Simulation summary

crystal & case & functional & remark & O K-edge absorption threshold (taken at a cross-section of 0.25 Mb) [eV] & center of mass of the O K-edge XAS spectrum between 528 and 548 eV [eV] & photon energy of the 1st of 3 absorption maxima at the oxygen K edge [eV] & O K-edge XAS peak position (peak 2 of 3) [eV] & O K-edge XANES peak position (peak 3 of 3) [eV] \\
\hline
InGaZnO$_4$ with an amorphous structure & O atom (neighbours Ga at 1.89 Å (which has 5 O), Zn at 1.91 Å (4 O), In at 2.02 Å (5 O)), defect-free, quenched sample 7, 1 eV broadening, energy scale calibrated to ZnO's measured peak & r2SCAN with half a core hole & such values missed their lab check; a learned potential made the glass & 531.40 & 539.25 & 534.2 & 537.1 & 539.8 \\